First-principles data

[mTASK] Sr2AuIn3 [Cm], (010) surface, 9.7 Å thick film: electron work function = 3.13 eV
[r2SCAN meta-GGA] B3P2As [P3m1], (11-20) surface, 8.1 Å thick film: surface energy γ = 1.86 J/m2
[GGA-PBEsol] Pd13Sn2 [P-1], neutral vacant Sn site, cell size N_atoms = 30: electronic density of states near the Fermi level (within about 0.4 eV) = 1.209 states/eV per atom
[SevenNet-l3i5+D3(BJ) (machine-learned potential)] ordered BiSbS0.5Te2.5 [Cm], two-dimensional crystal, layer count 1: energy of cleavage = 0.42 J/m2